Task: estimate the hybrid DFT (HSE06) result for the random-alloy phase of CaAl₀.₄Ga₃.₆O₇ (C2/c, No. 15).
Answer: computed band gap with spin-orbit coupling 4.59 eV and computed gap bowing 0.20 eV

Q: What does hybrid DFT (HSE06) give for the random-alloy phase of Ge₀.₉₃₈Mg₀.₀₆₂Se (Pnma, No. 62)?
A: The computed band gap with spin-orbit coupling is 1.44 eV and the computed least direct gap is 1.47 eV.

Q: What does DFT (r2SCAN) give for CaBe2Ge2-type Co₂P₂U?
A: The computed band gap with spin-orbit coupling is 0.00 eV.

Q: What does hybrid DFT (HSE06) give for the random-alloy phase of In₀.₉₆₄La₀.₀₃₆P (F4̄3m, No. 216)?
A: The computed band gap with spin-orbit coupling is 1.45 eV and the computed gap bowing is 1.03 eV.